Simulation summary

CoFeTi2Si (P1, no. 1) | r2SCAN | energy of formation: -0.49 eV per atom
BiInSe3 (P3), no spin | r2SCAN+rVV10 | energy of formation: -0.54 eV per atom
BaCo4Pt2 (P42/mnm) | r2SCAN | energy of formation: -0.09 eV per atom
AlSi2Bi (C2/m), no spin | r2SCAN+rVV10 | energy of formation: 0.07 eV per atom
TaO5N (Cmce, no. 64) | r2SCAN+rVV10 | energy of formation: -1.65 eV per atom
AlMg3Li3P4 (F-43m, no. 216) | r2SCANh | energy of formation: -0.87 eV per atom
MoHf3N6 (P1, no. 1) | r2SCAN | energy of formation: -1.40 eV per atom
K4LiSn2N3 (P31m) | r2SCAN | energy of formation: -0.02 eV per atom
AlBe9Fe9Si8 (I4mm, no. 107) | r2SCAN | energy of formation: -0.22 eV per atom
Zn (I4/mmm, no. 139) | r2SCAN | energy of formation: 0.03 eV per atom
Ca5Fe6O14 (R-3) | r2SCAN | energy of formation: -2.27 eV per atom
LiCoTe (F-43m) | r2SCAN | energy of formation: -0.32 eV per atom
MnTi2Sc (F-43m, no. 216) | r2SCAN | energy of formation: -0.04 eV per atom
Ga2Pd3O6 (C2/m, no. 12) | r2SCAN | energy of formation: -1.20 eV per atom
Hf3ScN5 (Cmcm, no. 63), ISPIN = 1 | r2SCAN | energy of formation: -1.92 eV per atom
PdFeSbO5 (P2/m, no. 10) | r2SCAN+U+rVV10 | energy of formation: -1.42 eV per atom
CoAgCaF6 (P-1, no. 2) | r2SCAN+U | energy of formation: -2.60 eV per atom
Fe2Al (P-3m1) | r2SCAN+rVV10 | energy of formation: -0.13 eV per atom
SnPdGe (P2_1/m, no. 11) | r2SCAN | energy of formation: -0.24 eV per atom
Fe7Ge (Im-3m, no. 229) | r2SCAN+rVV10 | energy of formation: -0.06 eV per atom
RhSbTeO6 (P31c, no. 159) | r2SCAN+rVV10 | energy of formation: -1.17 eV per atom
ClO2F (P2_12_12_1, no. 19) | r2SCAN | energy of formation: -0.26 eV per atom
CoZnAg2S3 (Pm, no. 6) | r2SCAN+rVV10 | energy of formation: -0.43 eV per atom
MnNaK2H6 (P-3m1, no. 164) | r2SCAN | energy of formation: -0.22 eV per atom
Gd5Si3B (P6_3/mcm, no. 193) | r2SCAN | energy of formation: -0.54 eV per atom
ZnHfErSi2 (P4/nmm, no. 129) | r2SCAN | energy of formation: -0.52 eV per atom
SiAs2S5 (P-1) | r2SCAN+rVV10 | energy of formation: -0.38 eV per atom
Cu5O4 (Cmmm, no. 65) | r2SCAN+U | energy of formation: -0.68 eV per atom
ScMo2N3 (P-1) | r2SCAN | energy of formation: -1.02 eV per atom
SnGaO2 (Immm, no. 71) | r2SCAN+rVV10 | energy of formation: -1.56 eV per atom
BeCo3FeB (C2, no. 5) | r2SCAN | energy of formation: -0.19 eV per atom
TaAuSbS5 (P-1, no. 2) | r2SCAN+rVV10 | energy of formation: -0.45 eV per atom